TaMoN2 (space group P-6); r²SCAN; formation energy from the elements: -0.87 eV per atom
PtRuAl2 (space group Fm-3m); GGA-PBEsol; formation energy from the elements: -0.89 eV per atom
Hf2NiAl3 (space group R-3m); HSE (remark: doubtful: it includes the strain energy of another functional's geometry); formation energy from the elements: -0.56 eV per atom
KHI2 (space group C2/c); LDA (remark: doubtful: it includes the strain energy of another functional's geometry); formation energy from the elements: -0.99 eV per atom
pyrite-type lead dioxide; HSE; formation energy from the elements: -0.69 eV per atom [experimental value: PbO2 (P42/mnm): formation enthalpy = -66.3 kcal/mol, or -0.958 eV/atom (298 K)]
SnPt2S2Te3Se (space group Cm); HSE06+D3(BJ) (remark: doubtful: it relaxed to a cell whose proportions differ from the given one's by over 8%); formation energy from the elements: -0.46 eV per atom
SrCaCo4Ge4 (space group Cmmm); OFR2 (remark: doubtful: it includes the strain energy of another functional's geometry); formation energy from the elements: -0.46 eV per atom
MnMo3S8 (space group R-3m); HSE (remark: doubtful: it includes the strain energy of another functional's geometry); formation energy from the elements: -0.52 eV per atom
GaInAl2O6 (space group P-3m1); mBEEF; formation energy from the elements: -2.58 eV per atom
La3Fe6Si2Ge (space group C2/m); r²SCAN; formation energy from the elements: -0.22 eV per atom
Li2SnPbSe3 (space group Cm); HSE; formation energy from the elements: -0.85 eV per atom
LaAuGa2 (space group R-3m); PET-OMAD-S (machine-learned potential); formation energy from the elements: -0.68 eV per atom
CdIn2SiP4 (space group I-42m); mBEEF (remark: doubtful: it includes the strain energy of another functional's geometry); formation energy from the elements: -0.28 eV per atom
Y2Ru2Zn (space group Immm); r²SCAN; formation energy from the elements: -0.37 eV per atom
Ga2Al2P3Sb (space group C2); r²SCAN+D3(BJ) (remark: doubtful: it includes the strain energy of another functional's geometry); formation energy from the elements: -0.47 eV per atom
monoclinic Nb6C5; r²SCAN; formation energy from the elements: -0.75 eV per atom
Zr4InSiN2 (space group P-6m2); GGA-PBEsol; formation energy from the elements: -1.25 eV per atom
Ba3SrNb2O9 (space group P-3m1); r²SCAN; formation energy from the elements: -3.18 eV per atom
chalcopyrite silver indium sulfide (space group I-42d); HSE; formation energy from the elements: -0.57 eV per atom
Rb2TaNbS6 (space group Imm2); r²SCAN; formation energy from the elements: -1.25 eV per atom
Hf4N2AsTe (space group P-6m2); GGA-PBEsol; formation energy from the elements: -1.26 eV per atom
Mo5RhAl2 (space group P-4m2); HSE (remark: doubtful: it includes the strain energy of another functional's geometry); formation energy from the elements: -0.22 eV per atom
MgNiP (space group P-6m2); RPA@r²SCAN (remark: doubtful: it includes the strain energy of another functional's geometry); formation energy from the elements: -0.55 eV per atom
La6As2Se3S (space group C2); BLYP (remark: doubtful: it includes the strain energy of another functional's geometry); formation energy from the elements: -1.98 eV per atom
CoCuAl4 (space group R-3m); HSE; formation energy from the elements: -0.15 eV per atom
Ge6SSe4Te (space group P3m1); GGA-PBEsol; formation energy from the elements: -0.22 eV per atom
InGa3P2Bi2 (space group Pm); LAK (remark: doubtful: it includes the strain energy of another functional's geometry); formation energy from the elements: -0.13 eV per atom
Ti2MoC (space group C2/m); rev-vdW-DF2; formation energy from the elements: -0.46 eV per atom
Cs2NaAsBr6 (space group Fm-3m); r²SCAN-L; formation energy from the elements: -1.46 eV per atom
BiSb3S2Te4 (space group R3m); r²SCAN+D3(BJ)-ATM; formation energy from the elements: -0.20 eV per atom
TaPt2S3Te2Se (space group Cm); mBEEF (remark: doubtful: it includes the strain energy of another functional's geometry); formation energy from the elements: -0.46 eV per atom
HfSnS4 (space group I-4); r²SCAN; formation energy from the elements: -0.93 eV per atom